First-principles data

formula & case & method & remark & result \\
\hline
reconstructed OH-terminated a-SiO$_{2}$ surface & one impact of a neutral 25 eV Ar atom, θ = 0° from the surface normal, impact parameter b = 1.06 Å (O, depth 2.2 Å) and 1.50 Å (Si, depth 2.4 Å), T$_{slab}$ = 0 K, depth = 0 at the topmost host atom, negative above & r2SCAN molecular dynamics & one trajectory, not a mean; a learned potential made the glass & depth of the projectile (at 1.2 fs) -1.18 Å; depth of the projectile (at 7.1 fs) -0.53 Å; depth of the projectile (at 13 fs) 0.12 Å; depth of the projectile (at 19 fs) 0.74 Å; depth of the projectile (at 22.9 fs) 1.08 Å; depth of the projectile (at 27.1 fs) 1.40 Å \\
amorphous mixed oxide of indium, gallium and zinc in the atomic proportions 1:3:2 & Zn atom (bonded to 3 O; to 4 O without the defect; 1.55 Å from the defect) at an O vacancy (charge 0; the missing O was bonded to 2 Ga and 2 Zn; nearest metals Zn at 1.5 Å, Ga at 1.5 Å, Zn at 2.3 Å, Ga at 2.3 Å and Ga at 3.5 Å) & r²SCAN & not checked against measurements; a learned potential made the glass; with the core hole its sign may differ & initial-state Zn 1s binding-energy shift (relative to its element's mean in the defect-free film) 0.82 eV; initial-state Zn 1s binding-energy shift (relative to the same atom without the defect) 0.82 eV \\
Ce-substituted Zn$_{2}$SnO$_{4}$ (P$_{4122}$) (3.12% Zn-site substitution, [Ce] = 7.7×10²⁰ cm⁻³) & r2SCAN cell dimensions of the dopant-free crystal, periodic neutral dopants on 4-coordinate sites with O ligands, spin-orbit effects excluded & r²SCAN & not checked against measurements; the relaxation didn't fully converge & Fermi level above the conduction band edge (undoped host with as many electrons in jellium) 0.969 eV \\
interstitial O near the interface of SiO2 on 4H-SiC(1-100) & 0.0 Å into the 4H-SiC from interface 2, bonded to 1 C + 1 Si at charge +1, bonded to 2 Si at charge -2, Fermi level at the VBM of 4H-SiC, against O2 molecules & HSE & one site in one model; its rebonding leaves an atom further out short of a bond; its depth differs with its charge; not checked against measurements & formation energy (charge -1) 2.51 eV \\